Computed values

Task: estimate the PET-MAD-S 1.6 (machine-learned potential) result for AlTiCN (No. 160).
Answer: G<sub>VRH</sub> 199.1 GPa, isotropic Young's modulus in the Voigt–Reuss–Hill (VRH) scheme 480.5 GPa, C<sub>11</sub> 562.0 GPa, C<sub>12</sub> 115.9 GPa, C<sub>13</sub> 118.5 GPa and C<sub>33</sub> 632.6 GPa

Q: What does PBE+D3(BJ) give for Cd<sub>2</sub>SeTe (No. 115)?
A: The G<sub>VRH</sub> is 13.18 GPa, the isotropic Young's modulus in the Voigt–Reuss–Hill (VRH) scheme is 36.07 GPa and the E − E(R3m) is -3.77 meV/atom.

Task: estimate the PET-OMAD-S (machine-learned potential) result for Pd (Fm-3m).
Answer: G<sub>VRH</sub> 32.33 GPa, isotropic Young's modulus in the Voigt–Reuss–Hill (VRH) scheme 92.16 GPa, C<sub>11</sub> 219.8 GPa, C<sub>12</sub> 198.9 GPa and C<sub>44</sub> 65.58 GPa
Measurements on it find a shear modulus of 48 GPa (polycrystal, 298 K), a Young's modulus of 123 GPa (polycrystal, 293 K), a C11 of 227.1 GPa (fcc, 298 K), a C12 of 177.1 GPa (single crystal, 293 K, ultrasonic) and a C44 of 72 GPa (fcc, 300 K).

Q: What does PET-OMAD-S (machine-learned potential) give for BAlSb<sub>2</sub> (No. 160)?
A: The G<sub>VRH</sub> is 36.33 GPa, the isotropic Young's modulus in the Voigt–Reuss–Hill (VRH) scheme is 91.93 GPa, the C<sub>11</sub> is 107.2 GPa, the C<sub>12</sub> is 37.27 GPa, the C<sub>13</sub> is 36.42 GPa and the C<sub>33</sub> is 161.5 GPa.

Q: What does PET-OMat-S (machine-learned potential) give for SmLaRh<sub>2</sub>Cu<sub>2</sub> (No. 44)?
A: The G<sub>VRH</sub> is 32.27 GPa and the isotropic Young's modulus in the Voigt–Reuss–Hill (VRH) scheme is 87.76 GPa.

Task: estimate the PBE result for zinc-blende SiGe.
Answer: G<sub>VRH</sub> 55.18 GPa, isotropic Young's modulus in the Voigt–Reuss–Hill (VRH) scheme 132.8 GPa, E − E<sub>WZ</sub> -13.69 meV/atom, isotropic Poisson ratio (VRH) 0.204 and estimated Vickers hardness (empirical correlation) 8.332 GPa

Task: estimate the PET-MAD-S 1.6 (machine-learned potential) result for Al<sub>2</sub>AsBi (No. 156).
Answer: G<sub>VRH</sub> 29.48 GPa, isotropic Young's modulus in the Voigt–Reuss–Hill (VRH) scheme 74.88 GPa, C<sub>11</sub> 93.50 GPa, C<sub>12</sub> 37.29 GPa, C<sub>13</sub> 26.95 GPa and C<sub>33</sub> 119.7 GPa

Q: What does MACE-MPA-0 (machine-learned potential) give for Ti<sub>4</sub>GaAl<sub>3</sub> (No. 47)?
A: The G<sub>VRH</sub> is 71.09 GPa and the isotropic Young's modulus in the Voigt–Reuss–Hill (VRH) scheme is 179.1 GPa.